First-principles data

InV(PO₄)₂ (C2/m, monoclinic) / r2SCAN+U shifted to the HSE06 gap / refractive index at 589 nm (along b): 1.72 / refractive index at 589 nm (at 23° from c): 1.77 / refractive index at 589 nm (at 23° from a): 1.84
Rb2PbBr3Cl (Immm) / r2SCAN+rVV10 shifted to the HSE06 gap / refractive index at 589 nm (along a): 1.89 / refractive index at 589 nm (along b): 2.04 / refractive index at 589 nm (along c): 1.89
Mg₂ZnSeS₂ (Cmc2₁, orthorhombic) / r2SCAN shifted to the HSE06 gap / refractive index at 589 nm (along a): 2.18 / refractive index at 589 nm (along b): 2.19 / refractive index at 589 nm (along c): 2.21
Li₂MoSiN₄ (I4̄, tetragonal) / r2SCAN shifted to the HSE06 gap / refractive index at 589 nm (across c): 2.46 / refractive index at 589 nm (along c): 2.54
Ag₄GeO₄ (P1̄, triclinic) / r2SCAN shifted to the HSE06 gap / refractive index at 589 nm (at 43° from a): 2.48 / refractive index at 589 nm (at 23° from b): 2.49 / refractive index at 589 nm (at 40° from c): 2.57
Ca₂ThNpN₄ (P2/m, monoclinic) / r2SCAN shifted to the HSE06 gap / refractive index at 589 nm (at 3° from a): 2.69 / refractive index at 589 nm (nearly perpendicular to the ab plane): 2.86 / refractive index at 589 nm (along b): 3.19
Fe₂CrSe₄ (Cm, monoclinic) / r2SCAN shifted to the HSE06 gap / refractive index at 589 nm (at 50° from a): 3.75 / refractive index at 589 nm (along b): 3.67 / refractive index at 589 nm (at 20° from c): 3.90
RbBBr3 (Pnnm) / r2SCAN+rVV10 shifted to the HSE06 gap / refractive index at 589 nm (along a): 1.80 / refractive index at 589 nm (along b): 1.84 / refractive index at 589 nm (along c): 1.88
C₁₂H₁₆Br₂CuN₄O₂ (P1̄, triclinic) / r2SCAN+rVV10 shifted to the HSE06 gap / refractive index at 589 nm (at 14° from a): 1.71 / refractive index at 589 nm (at 47° from c): 1.86 / refractive index at 589 nm (at 43° from b): 1.94
KEuPSe₄ (P2₁/m, monoclinic) / r2SCAN+rVV10 shifted to the HSE06 gap / refractive index at 589 nm (at 14° from b): 1.98 / refractive index at 589 nm (at 26° from c): 2.12 / refractive index at 589 nm (at 40° from a): 2.29
Rb₂TiSeS₂ (P1̄, triclinic) / r2SCAN+rVV10 shifted to the HSE06 gap / refractive index at 589 nm (at 11° from a): 2.01 / refractive index at 589 nm (at 44° from c): 2.26 / refractive index at 589 nm (at 44° from b): 2.31
Rb₂TbHoO₄ (P2/m, monoclinic) / r2SCAN shifted to the HSE06 gap / refractive index at 589 nm (perpendicular to the ab plane): 1.82 / refractive index at 589 nm (along b): 1.88 / refractive index at 589 nm (along a): 1.88
Bi₂PdO₅ (Pnma, orthorhombic) / r2SCAN shifted to the HSE06 gap / refractive index at 589 nm (along a): 2.83 / refractive index at 589 nm (along b): 2.33 / refractive index at 589 nm (along c): 2.79
Y₆BiO₁₂ (R3̄, rhombohedral) / r2SCAN shifted to the HSE06 gap / refractive index at 589 nm (across c): 2.30 / refractive index at 589 nm (along c): 1.85
Gd2O2(SeO4) (I-42m) / r2SCAN shifted to the HSE06 gap / refractive index at 589 nm (across c): 1.92 / refractive index at 589 nm (along c): 1.90
RbEuBr3 (I4/mcm) / r2SCAN+rVV10 shifted to the HSE06 gap / refractive index at 589 nm (across c): 1.72 / refractive index at 589 nm (along c): 1.73
Na₂MnBr₆ (P2₁/c, monoclinic) / r2SCAN+U+rVV10 shifted to the HSE06 gap / refractive index at 589 nm (at 11° from c): 1.56 / refractive index at 589 nm (along b): 1.75 / refractive index at 589 nm (at 23° from a): 1.89
RbLiSnCl₄ (P2₁/m, monoclinic) / r2SCAN+rVV10 shifted to the HSE06 gap / refractive index at 589 nm (along b): 1.85 / refractive index at 589 nm (at 12° from a): 1.88 / refractive index at 589 nm (at 33° from c): 1.90
Fr2SeI4 (I4/mmm) / r2SCAN+rVV10 shifted to the HSE06 gap / refractive index at 589 nm (across c): 2.56 / refractive index at 589 nm (along c): 1.76
CrWO₄ (Pc, monoclinic) / r2SCAN+U shifted to the HSE06 gap / refractive index at 589 nm (along b): 2.31 / refractive index at 589 nm (at 19° from c): 2.45 / refractive index at 589 nm (at 19° from a): 2.77
C₄H₉NO₃ (P2₁2₁2₁, orthorhombic) / r2SCAN+rVV10 shifted to the HSE06 gap / refractive index at 589 nm (along a): 1.55 / refractive index at 589 nm (along b): 1.62 / refractive index at 589 nm (along c): 1.52
YZnCl₅ (C2/c, monoclinic) / r2SCAN+rVV10 shifted to the HSE06 gap / refractive index at 589 nm (at 12° from a): 1.77 / refractive index at 589 nm (along b): 1.81 / refractive index at 589 nm (at 10° from c): 1.81
Gd2ZnTiO6 (P21/c) / r2SCAN shifted to the HSE06 gap / refractive index at 589 nm (at 16° from c): 2.17 / refractive index at 589 nm (at 18° from a): 2.21 / refractive index at 589 nm (along b): 2.22
Rb4Ru2OCl10 (I4/mmm) / r2SCAN+rVV10 shifted to the HSE06 gap / refractive index at 589 nm (across c): 1.91 / refractive index at 589 nm (along c): 5.18
Na₃PaSn₂Te₆ (C2/m, monoclinic) / r2SCAN+rVV10 shifted to the HSE06 gap / refractive index at 589 nm (perpendicular to the ab plane): 3.07 / refractive index at 589 nm (along b): 3.92 / refractive index at 589 nm (along a): 4.02
Rb₂AgCl₃ (Pnma, orthorhombic) / r2SCAN+rVV10 shifted to the HSE06 gap / refractive index at 589 nm (along a): 1.69 / refractive index at 589 nm (along b): 1.71 / refractive index at 589 nm (along c): 1.69
KDySe₂ (R3̄m, rhombohedral) / r2SCAN+rVV10 shifted to the HSE06 gap / refractive index at 589 nm (across c): 2.47 / refractive index at 589 nm (along c): 2.30
NaY₃SiS₇ (P6₃, hexagonal) / r2SCAN shifted to the HSE06 gap / refractive index at 589 nm (across c): 2.58 / refractive index at 589 nm (along c): 2.61
Sr6Bi3As (P21/c) / r2SCAN shifted to the HSE06 gap+SOC / refractive index at 589 nm (along b): 3.27 / refractive index at 589 nm (nearly perpendicular to the bc plane): 3.34 / refractive index at 589 nm (at 5° from c): 3.62
C15H15NO3 (P21) / r2SCAN+rVV10 shifted to the HSE06 gap / refractive index at 589 nm (nearly perpendicular to the ab plane): 1.62 / refractive index at 589 nm (along b): 1.73 / refractive index at 589 nm (at 5° from a): 1.75
Cu₆Hg₃As₄S₁₂ (R3, rhombohedral) / r2SCAN shifted to the HSE06 gap / refractive index at 589 nm (across c): 3.53 / refractive index at 589 nm (along c): 3.48
C₁₇H₁₆BrNO (P2₁, monoclinic) / r2SCAN+rVV10 shifted to the HSE06 gap / refractive index at 589 nm (at 10° from a): 1.73 / refractive index at 589 nm (along b): 1.79 / refractive index at 589 nm (nearly perpendicular to the ab plane): 1.96